Computed values

- aqueous-phase Si–O bond-breaking reaction between HF and Si(OH)₃-OH, no further explicit waters, etchant at 1 mol/L, associative path: PBE0-D3(BJ)/SMD//B3LYP-D4 (remark: this method missed its lab check; the change with temperature is unreliable) log10 of the Eyring rate per bond in s⁻¹ (80 °C, 1 mol/L of etchant) -2.3
- single Ru adatom on the Cu_0.75Pt_0.25 top layer of Cu(100): DFT-PBEsol (remark: not checked against measurements; the adatom is metastable, as it's lower once it enters or rearranges the surface; the added element's arrangement is assumed) hopping diffusion barrier in the easiest direction 0.952 eV, barrier for exchange with a surface atom 0.719 eV